Formula, Symmetry, Theory, Result
Sr2Pd6GaSn, "C2/m, No. 12", r²SCAN, (ρλ)_max (worst transport axis) 29.6 ×10⁻¹⁶ Ω m²
RhPd7Cu4, "P-1, No. 2", r²SCAN, (ρλ)_max (worst transport axis) 14.7 ×10⁻¹⁶ Ω m²; degree of transport spin polarisation 32 %